Calculated properties

Task: estimate the r2SCAN+rVV10 result for a free-standing wurtzite (P6_3mc) GaN(10-10) slab with 6 cation layers ((2×1) surface cell of 33 Å², 1 H2O adsorbed per side) (remark: not checked against measurements).
Answer: total energy referenced to the bulk P63mc wurtzite crystal and isolated H2O molecules (T = 0 K) 134.9 meV per cation

Q: What does r2SCAN+rVV10 give for a free-standing wurtzite (P6_3mc) AlN(10-10) slab with 6 cation layers ((2×1) surface cell of 31 Å², 1 H2O adsorbed per side) (remark: not checked against measurements)?
A: The total energy referenced to the bulk P63mc wurtzite crystal and isolated H2O molecules (T = 0 K) is 93.3 meV per cation.